Simulation summary

With SCAN, we obtain for Ni2PtTiSi4 (Pm) (remark: doubtful: it includes the strain energy of another functional's geometry) a ΔHf of -0.50 eV atom⁻¹. With HSE06@PBE, we obtain for SiGe5N8 (R-3m) a theoretical smallest valence-to-conduction band gap at the same k-point of 3.414 eV.